Simulation summary

hexagonal KTaSe2 (#194)
functional: r2SCAN
B0: 67 GPa

cubic Na2Pb2O3 (#199)
functional: HSE06
magnetization M: 0.00 μB per atom